Simulation summary

compound; symmetry; case; method; remark; result
Al3Sc2In2N7; No. 139; +1.5% biaxial strain in (001), no Poisson relaxation; PET-OMAD-S (machine-learned potential); -; "E(ε) − E(0) 6.747 meV per atom; direction-averaged in-plane stress σ_ip (positive for tension) 6.537 GPa"
La6FeCoSn2; I4mm; -2% uniaxial strain along [100]; SevenNet-l3i5 (machine-learned potential); doubtful; "E(ε) − E(0) 1.347 meV per atom; applied uniaxial stress (σ > 0 for tension) -0.715 GPa"
TaV7; No. 139; [001]–[100] shear strain: +4.5%; r2SCAN meta-GGA; doubtful; E(ε) − E(0) 0.961 meV per atom
Ni3N; No. 182; biaxially strained by +3% in the (10-10) plane; SevenNet-l3i5 (machine-learned potential); -; "E(ε) − E(0) 8.140 meV per atom; direction-averaged in-plane stress σ_ip (positive for tension) 4.721 GPa"
Sc9Al3O2; No. 164; under uniaxial strain of -2.4% in the [11-20] direction; DFT (PBEsol); -; "E(ε) − E(0) 5.045 meV per atom; applied uniaxial stress (σ > 0 for tension) -3.841 GPa"
β-Co; -; -3% uniaxial deformation along [001], cell otherwise fixed; DFT (PBEsol); doubtful; E(ε) − E(0) 9.786 meV per atom
HfZr5C3N3; No. 8; -3.6% biaxial strain in (001), no Poisson relaxation; PET-MAD-S 1.6 (machine-learned potential); -; "E(ε) − E(0) 60.10 meV per atom; direction-averaged in-plane stress σ_ip (positive for tension) -23.44 GPa"
Hg5ZnSe5Te; No. 143; biaxially strained by +2% in the (0001) plane; r2SCAN meta-GGA; -; "E(ε) − E(0) 5.871 meV per atom; direction-averaged in-plane stress σ_ip (positive for tension) 1.615 GPa"
In6N5As; No. 157; under uniaxial strain of -2.4% in the [11-20] direction; BEEF-vdW; -; "E(ε) − E(0) 3.922 meV per atom; applied uniaxial stress (σ > 0 for tension) -2.830 GPa"
hexagonal-diamond Ge; No. 194; biaxially strained by +3% in the (11-20) plane; r2SCAN meta-GGA; -; "E(ε) − E(0) 20.18 meV per atom; direction-averaged in-plane stress σ_ip (positive for tension) 4.648 GPa"
HfMoZr4N6; No. 6; under uniaxial strain of -1.2% in the [001] direction; MACE-MPA-0 (machine-learned potential); -; "E(ε) − E(0) 1.368 meV per atom; applied uniaxial stress (σ > 0 for tension) -3.082 GPa"
KMnCl3; No. 221; biaxially strained by -1% in the (111) plane; MACE-MPA-0 (machine-learned potential); -; "E(ε) − E(0) 1.044 meV per atom; direction-averaged in-plane stress σ_ip (positive for tension) -0.654 GPa"